Calculated properties

crystal & symmetry & functional & remark & lowest optical phonon at the zone centre (negative if imaginary) [cm⁻¹] \\
\hline
NiReGe & F$\bar{4}$3m & GGA-PBEsol & doubtful: differences from other cells or methods may come from unequal k-meshes, smearings or other settings & 155.6 \\
V$_2$SiC & P4/mmm & PET-OMAD-S (machine-learned potential) & - & -161.0 \\